Computed values

bare Ni(111) surface, ordered monolayer of the phosphonic acid C10H6F17O3P (R-PO(OH)2 → RPO3H* + ½ H2, R = 1H,1H,2H,2H-perfluorodecyl), 1-molecule cell, 2.4 molecules/nm² by rev-vdW-DF2 (remark: this kind of calculation missed its lab check) -> monolayer thickness (from the uncoated surface's top atom to the molecules', not counting H) 11.6 Å
gaseous PtF4I2 by r2SCAN-D4//ωB97X-D3(BJ) (remark: the singlet is spin-contaminated, so the true gap may be twice this; strong spin-orbit coupling is left out) -> energy of the singlet relative to the triplet 17.0 kJ/mol
isolated Zn adatom at the A-type step (square microfacet) of Ir(111) by r2SCAN+rVV10 (remark: this method missed its lab check on barriers) -> hopping barrier on the upper terrace 0.136 eV, hopping barrier along the step's foot 0.647 eV, barrier for descending the step by a hop, from its upper edge 0.075 eV, Ehrlich-Schwoebel barrier by a hop (descent saddle less terrace saddle) -0.048 eV
the gas-phase oxidative addition Cu(hfac) + HI → CuH(hfac)I, hfac: hexafluoroacetylacetonate by ωB97X-D3(BJ) -> Hirshfeld charge on the Cu in the first reactant 0.47 e, I-H distance (reacting bond in the second reactant) 1.61 Å, I-H Mayer bond order (reacting bond in the second reactant) 0.99, Hirshfeld charge on the I in the second reactant -0.06 e
amorphous Ga2O3, Ga atom (bonded to 5 O; 2.48 Å from the defect) at interstitial H (charge -1; as a hydroxyl; nearest metals Ga at 2.5 Å, Ga at 2.6 Å, Ga at 2.9 Å, Ga at 3.2 Å and Ga at 3.2 Å) by r2SCAN (remark: such values missed their lab check; a learned potential made the glass; it may ionize in a larger cell; metals trap two of the electrons) -> quadrupole coupling C_Q of ⁷¹Ga -23.5 MHz, field-gradient asymmetry η 0.15
BN (space group F-43m), vacancy of N, net spin 1 μB at charge +2 and 0 μB at charge +1 by HSE06 (remark: such barriers missed their lab check, and real ones can be far lower) -> classical capture barrier from the configuration-coordinate curves (hole capture at charge +1) 0.05 eV, Marcus capture barrier (hole capture at charge +1) 0.04 eV
o-Hf$_{0.5}$Zr$_{0.5}$O$_{2}$(100) on a-SiO$_{2}$, Hf atom (bonded to 6 O at 1.96 to 2.82 Å and 1 H at 1.98 Å; bonded to the added H; 1.3 Å into the orthorhombic Hf0.5Zr0.5O2 from the interface) at an O vacancy with added H (charge +1; 0.4 Å into the orthorhombic Hf0.5Zr0.5O2 from the interface) in a stack by HSE06 ΔSCF (remark: atoms' shifts narrowly missed their lab check; one small model of the interface; the alloy is an ordered stand-in; includes a wider rearrangement of the stack; the frozen core made Hf's shifts 21% too large in test molecules) -> core-level Hf 4f binding-energy shift (relative to the same atom without the defect) 0.08 eV
ordered Hf$_{0.5}$Zr$_{0.5}$O$_{2}$ (space group No. 7), fluorine on the oxygen site paired with fluorine on the oxygen site, polar orthorhombic phase, Hf and Zr in alternate (001) planes, charge +1, spin 1/2, on the O site with 1 Hf and 2 Zr at a mean 2.11 Å and the O site with 2 Hf and 1 Zr at a mean 2.11 Å, about C1 symmetry, nucleus: Hf with 7 O at 2.06 to 2.32 Å, 3.27 Å from the atom with the most spin by r2SCAN on HSE06 geometries (remark: this charge is never the stable one) -> net spin on the atom (in its Voronoi cell) 0.066 electrons
reaction Al(N(CH3)2)* → Al* + N(CH3)2* on Al/Rh-terminated RhAl(110) precovered with 4.0 Cl per nm², in-plane cell area 1.01 nm² by RPBE//rev-vdW-DF2 (remark: this method puts whole depositions too far uphill; the layer rearranges into a higher form than its reference, and a lower one may exist; an adsorbed state may be short-lived) -> reaction energy (each species adsorbed separately) 1.77 eV
the gas-phase abstraction Ni(tmeda)Cl2 + O → Ni(CH3N(CH3)CH2CHN(CH3)CH3)Cl2 + OH, tmeda: tetramethylethylenediamine by ωB97X-D3(BJ) (remark: spin-contaminated) -> reaction entropy at 298 K and 1 bar 40.8 J/(mol K), zero-point contribution to the reaction enthalpy -14.4 kJ/mol
ordered Ga$_{0.875}$Al$_{0.125}$As (space group No. 216), interstitial iron atom, alloy with an ordered atomic arrangement by DD-RSH-CAM (remark: a lower state may be missing; this method missed its lab check on levels) -> zero phonon line (electron capture at charge +2) 0.96 eV, relaxation energy (electron capture at charge +2) 0.34 eV, emission peak if radiative (electron capture at charge +2) 0.62 eV, emission width at 300 K (electron capture at charge +2) 0.32 eV
the reaction HI* → H* + I* on Si-terminated Mo5Si3(110) by harmonic transition-state theory on rev-vdW-DF2 (remark: this method missed its lab check on barriers) -> log10 of the forward rate constant in s⁻¹ (200 °C) 12.4, log10 of the forward rate constant in s⁻¹ (300 °C) 12.5, log10 of the forward rate constant in s⁻¹ (400 °C) 12.5, log10 of the backward rate constant in s⁻¹ (300 °C, per site at unit coverages) -4.5, log10 of the reaction probability per collision from the gas (300 °C) 0.0
surface obtained by adding 6.8 HBr units per nm² to clean Si(100) with p(2×2) dimer buckling, recoil ejection of H from the surface, PKA: H with 1 H–Si bond to the surface, depth from topmost atom: 1.61 Å, direction: outward normal, cell: 1.18 nm², temperature: 0 K by r2SCAN (remark: Bader's method divides the host's own bonds unreliably) -> mean Bader charge of the Si bonded to it (before the kick) 1.83 e
wurtzite AlN (space group P63mc), Y on Al's site next to a vacancy of N, charge 0, spin 1/2, about Cs symmetry, nucleus: Y with 4 N at 2.16 to 2.85 Å, part of the defect and with the most spin by DD-PBE0 on HSE06 geometries -> net spin on the atom (in its Voronoi cell) 0.245 electrons
first activated complex formed as H$_{3}$PO$_{4}$ splits the silicon–oxygen bond of SiF$_{3}$-OSi(OH)$_{3}$ (a cluster mimicking SiO$_{2}$) in aqueous solution, 2 further explicit waters, etchant at 1 mol/L, associative path; at this point: Si-O forms by ωB97M-V/SMD//B3LYP-D4 -> Si-O Wiberg bond order (bond to the leaving group) 0.75, intrinsic atomic orbital charge on the central Si 2.08 e, intrinsic atomic orbital charge on the leaving O -1.02 e, Si-O Wiberg bond order (forming bond) 0.22
amorphous indium zinc oxide with an atomic In:Zn ratio of 2:1, O atom (bonded to 2 In and 2 Zn at 1.89 to 2.28 Å), defect-free quenched configuration #3 by LAK on r2SCAN geometries (remark: such values missed their lab check; a learned potential made the glass) -> quadrupole coupling C_Q of ¹⁷O -3.10 MHz